Formula; Space group; System; Method; Remark; Result; experimental value
RuCoPdSi6; I4mm; -; LAK; -; density of states within about 0.2 eV of the Fermi level 0.414 states/eV per atom; -
CsRbMnO3; Cmce; -; PBE+U; -; net moment 0.5 μB/atom; -
SrMgTi2O6; I4mm; -; PBEsol0; -; theoretical band gap 5.0 eV; -
orthorhombic iron disulphide; -; (001) biaxial strain, ε = +1%; GW (G0W0@PBEsol); doubtful: the step to a band edge, which was taken from another method's bands, may not hold here; theoretical smallest direct gap 1.242 eV; -
MnAu; Pm-3m; -; GGA-PBEsol; not the ground state; net moment 2.0 μB/atom; -
Nb4V2C3N3; P3m1; (11-20) biaxial strain, ε = +3%; r²SCAN+rVV10+SOC; -; density of states within about 0.4 eV of the Fermi level 0.505 states/eV per atom; -
Zn3S2Se; P3m1; -; r²SCAN; -; mean electron mass 0.17 m_e; -
GeSi11; P-4m2; -; LDA; doubtful; mean electron mass 0.26 m_e; -
MgZn3B; P6/mmm; at a pressure of 6 GPa; MACE-MPA-0 (machine-learned potential); -; volume 14 Å³/atom; -
cubic PbTiO3; Pm-3m; -; GGA-PBE; -; bulk modulus 175 GPa; PbTiO3 (tetragonal perovskite, P4mm): bulk modulus 85.7 GPa (X-ray diffraction)
Zn3Cd; I4/mmm; -; r²SCAN; -; volume 16 Å³/atom; -
Ru5Cu2Al3; P2/m; -; PET-OMat-S (machine-learned potential); -; "shear modulus (Hill average) 82.17 GPa; Young's modulus (Hill average) 216.7 GPa"; -